Simulation summary

With r2SCAN, we obtain for Ti8Mo2Rh in C2/m, No. 12 a bulk elastic modulus of 146 GPa. With r2SCANh, we obtain for Sr3GeO5 in I4cm a calculated E_g of 4.37 eV.